DFT results

When C2H5Cl3O (space group Pca21) is calculated with r²SCAN+rVV10, the elastic constant C44 is 5.9 GPa, the elastic constant C55 is 7.0 GPa and the elastic constant C66 is 4.3 GPa.

When monoclinic Cs₂MgCd₂Se₄ (space group No. 12) is calculated with r²SCAN+rVV10, the hole band mass in a direction inclined at 19° to [001] is 0.54 m0, the hole mass 19° off the bc-plane normal is 2.3 m0 and the hole effective mass along [010] is 16 m0.

When triclinic CmBr₂Cl₆ (space group No. 2) is calculated with r²SCAN+rVV10, the cell volume per atom is 30.1 Å³/atom.

When tetragonal Mg₄IrIn₃ (space group No. 123) is calculated with r2SCAN (remark: metallic, and in good metals electrons carry most of the heat), the bulk-to-shear modulus ratio is 2.59, the compressional wave velocity is 3.72 km/s, the shear sound velocity is 1.88 km/s, the average speed of sound is 2.10 km/s, the Debye temp. is 228 K and the minimum lattice thermal conductivity is 0.55 W m-1 K-1.

We ran r2SCAN on hexagonal AcNiZn (space group No. 187) and found that its E_f is -0.29 eV atom⁻¹.

We ran r2SCAN on cubic PdSnSb (space group No. 216) and found that its real part of the dielectric constant at a wavelength of 633 nm is -8.4 and its ε_2 at 633 nm is 31.

We ran r2SCAN on orthorhombic Sc₃HfIn₄ (space group No. 51) and found that its density of states at the Fermi level is 0.52 per eV per atom.

We ran r2SCAN on tetragonal V₄Rh₅Pt₄ (space group No. 87) and found that its calculated energy gap including spin-orbit interaction is 0.00 eV.